Simulation summary

Within r²SCAN+rVV10, C14H21N3OS (P-1, #2) is found to have an electric field gradient Vzz at O of -15.0 ×10²¹ V/m², an O-site field-gradient asymmetry parameter of 0.21, a magnitude of the O quadrupole coupling constant of 9.29 MHz, a max. NQR freq. (O) of 2.76 MHz, an electric field gradient Vzz at S of 21.8 ×10²¹ V/m² and a S-site field-gradient asymmetry parameter of 0.44.